Simulation summary

| formula | symmetry | case | theory | remark | result |
|---|---|---|---|---|---|
| CoFe9MnPt | No. 99 | Al-for-Fe substitution (site 2 of 6), 1 out of 18 | r2SCAN+rVV10 | doubtful: it includes the strain energy of another functional's geometry | energy of substitution -0.35 eV |
| NiPt8 | No. 139 | - | DFT (PBEsol) | without LO-TO splitting | highest Γ-point phonon frequency 189 cm-1 |
| (10-10) Ca2In6Mg surface | No. 164 | 11.1 Å slab | DFT (PBEsol) | doubtful | DOS near EF (about ±0.2 eV) 0.403 states/eV per atom |
| HfTiGe2O8 | Cm | F substituting for O (site 4 of 8), 1 in 24 | HSE06 hybrid DFT | - | theoretical widest band gap in the vicinity of the Fermi level 3.007 eV; theoretical energy separation between the highest filled and lowest empty states 1.843 eV; total spin moment per cell 1 μB; largest local magnetic moment (spin contribution) 0.718 μB |
| Al4PAs3 | I-42m | neutral Al-on-P antisite, 64-atom cell | WC | - | total spin moment per cell 1.999 μB; largest local magnetic moment (spin contribution) 0.185 μB |
| NaCl-type indium monotelluride | - | - | HSE06 hybrid DFT | doubtful | DOS near EF (about ±0.4 eV) 0.442 states/eV per atom |
| BeSeTeZn | No. 26 | - | DFT (PBEsol) | - | directional harmonic mean hole mass ⟨1/mh*⟩⁻¹ 0.367 m0; arithmetic mean of the Voigt and Reuss shear moduli 33.71 GPa; E_VRH 85.57 GPa; highest zone-center phonon frequency of the computed cell 480.8 cm-1; excess enthalpy over a mechanical mixture of Pmc21 BeZnTe2 and Pmc21 BeZnSe2 37.21 meV/atom; Poisson's ratio νH in the Hill approximation 0.269 |
| BiSb2ScSe6 | No. 8 | 2D slab, 1L | rVV10 | - | E_f -0.55 eV per atom |
| AlBBi2Ga4N4 | No. 8 | - | optB88-vdW | - | average volume per atom 17.4 Å³ per atom |
| CaNiAgGe | P4/nmm | Si substituting for Ge, 1 in 8 | DFT (PBEsol) | - | energy of substitution -0.16 eV |
| CdGe2Mn2Re | No. 66 | - | HSE06 hybrid DFT | - | theoretical VBM–CBM gap 0.00 eV |
| BaGe2In4 | No. 136 | - | r2SCAN+SOC | - | DOS near EF (about ±0.4 eV) 0.449 states/eV per atom |
| MnNi5Se8 | No. 119 | Cr-for-Ni substitution (6-fold site), 1 out of 10 | DFT (PBEsol) | - | unit-cell edge length a 7.016 angstrom; lattice constant c 9.924 angstrom; doped-site bond distance d_avg, averaged over the 6 nearest neighbours 2.454 angstrom; per-atom volume change ΔV/V0 2.445 % |
| Mn3B4 | Immm | (100) surface, 7.3 Å film | DFT (PBEsol) | - | E_vac − EF 4.85 eV |
| Na2NiVF7 | Imma | neutral V-on-Ni antisite, 44-atom cell, from the pure elements | HSE06 hybrid DFT | not the ground state; doubtful: two programs disagree under PBEsol | formation energy E_f -2.22 eV |
| MoNi4Pt | No. 216 | Cu-for-Ni substitution, 1 out of 16 | HSE06 hybrid DFT | - | DOS near EF (about ±0.4 eV) 0.562 states/eV per atom |
| Ba3MgSe8Y3 | No. 166 | neutral Mg-on-Se antisite (6-fold site), relative to the pure elements, supercell of 30 atoms | HSE06 hybrid DFT | doubtful: it includes the strain energy of another functional's geometry | formation energy E_f 6.71 eV |
| Rb2PdH6 | Fm-3m | neutral H interstitial, 36-atom cell | r2SCAN meta-GGA | - | theoretical widest band gap in the vicinity of the Fermi level 1.745 eV; theoretical energy separation between the highest filled and lowest empty states 0.890 eV |
| (001) CrN5Nb4 surface | No. 87 | 8.6 Å slab | HSE06 hybrid DFT | - | DOS near EF (about ±0.2 eV) 0.235 states/eV per atom; electron spin polarization in an energy window around EF -6.05 %; largest local magnetic moment (spin contribution) 3.285 μB |
| (010) Pt5Ta surface | No. 65 | 17.7 Å slab | r2SCAN+SOC | - | DOS near EF (about ±0.2 eV) 0.653 states/eV per atom |
| HfV3In2C2 | P3m1 | Mo substituting for V (site 3 of 3), 1 in 12 | HSE06 hybrid DFT | - | DOS near EF (about ±0.4 eV) 0.441 states/eV per atom |
| Al3As5GaIn | No. 8 | - | PET-OMAD-S (machine-learned potential) | - | average volume per atom 23.8 Å³ per atom |
| S2SeY2 | No. 71 | - | r2SCAN meta-GGA | - | directional harmonic mean hole mass ⟨1/mh*⟩⁻¹ 0.703 m0 |
| Ag5Cu4 | Fmmm | (010) surface, 4.0 Å film | optPBE-vdW | - | DOS near EF (about ±0.2 eV) 0.345 states/eV per atom |